{"compound": "[Ag(C2H8N2)(OH)](aq)", "system": "T-shaped, singlet, ligand bound by 2 amine N; ligand, in any protonation state: ethylenediamine", "method": "B3LYP-D4/C-PCM with 12 explicit outer waters", "avg. d(Ag–N_amine) [angstrom]": 2.373, "average Ag–OH bond length [angstrom]": 2.160, "number of H-bonds donated to outer-shell waters": 3, "number of hydrogen bonds accepted from outer-sphere water molecules": 2}